{"compound": "CdClI", "space_group": "P2_1/m, #11", "system": "+3.6% [001] uniaxial strain, lateral dimensions fixed", "method": "r2SCAN+D3(BJ)", "strain energy [meV/atom]": 4.877, "longitudinal stress in uniaxial tension (+) or compression (−) [GPa]": 1.556}
{"compound": "intermetallic CrIr3", "space_group": "P6_3/mmc, #194", "system": "+1.5% [0001] uniaxial strain", "method": "SevenNet-l3i5 (machine-learned potential)", "strain energy [meV/atom]": 3.613, "longitudinal stress in uniaxial tension (+) or compression (−) [GPa]": 5.620}
{"compound": "PuNTe", "space_group": "P4/nmm, #129", "system": "+3% biaxial strain parallel to (001)", "method": "SevenNet-l3i5 (machine-learned potential)", "strain energy [meV/atom]": 40.00, "average in-plane stress (tensile positive) [GPa]": 12.31}
{"compound": "hexagonal GST", "space_group": "P-3m1, #164", "system": "sheared by +3% between the [1-100] and [0001] axes", "method": "rev-vdW-DF2", "strain energy [meV/atom]": 2.556, "shear stress σs [GPa]": 0.772}
{"compound": "SrHOCl", "space_group": "P63mc", "system": "+2.25% biaxial strain in the (11-20) plane", "method": "MS-PBEl", "strain energy [meV/atom]": 2.915, "average in-plane stress (tensile positive) [GPa]": 1.183}
{"compound": "lutetium fluoride (LuF3)", "space_group": "Pm-3m, #221", "system": "+2.4% [001] uniaxial strain, lateral dimensions fixed", "method": "GGA-PBEsol", "strain energy [meV/atom]": 6.466, "longitudinal stress in uniaxial tension (+) or compression (−) [GPa]": 4.838}
{"compound": "strontium gold germanide (SrAuGe2)", "space_group": "Cmcm, #63", "system": "+2% biaxial strain parallel to (001)", "method": "MACE-MPA-0 (machine-learned potential)", "strain energy [meV/atom]": 4.072, "average in-plane stress (tensile positive) [GPa]": 1.343}
{"compound": "RhPt3", "space_group": "Pm-3m", "system": "-1.2% biaxial strain in the (001) plane", "method": "PET-OMat-S (machine-learned potential)", "strain energy [meV/atom]": 2.880, "average in-plane stress (tensile positive) [GPa]": -2.714}
{"compound": "intermetallic AgAu2Pb", "space_group": "Cmc2_1, #36", "system": "biaxially strained by -2.25% in the (100) plane, cell otherwise fixed", "method": "GGA-PBEsol", "strain energy [meV/atom]": 15.68, "average in-plane stress (tensile positive) [GPa]": -5.937}
{"compound": "α2-trititanium aluminide", "system": "sheared by +5.4% between the [1-100] and [0001] axes", "method": "SCAN+rVV10", "strain energy [meV/atom]": 9.904, "shear stress σs [GPa]": 3.496}
{"compound": "kyanite (Al2SiO5)", "system": "+3% [010] uniaxial strain", "method": "rigid-ion Morse (force field)", "strain energy [meV/atom]": 7.381, "longitudinal stress in uniaxial tension (+) or compression (−) [GPa]": 8.551}
{"compound": "lead tin selenide (Pb3Sn2Se5)", "space_group": "I4/mmm, #139", "system": "+1% biaxial strain parallel to (001)", "method": "r²SCAN", "strain energy [meV/atom]": 2.305, "average in-plane stress (tensile positive) [GPa]": 1.308}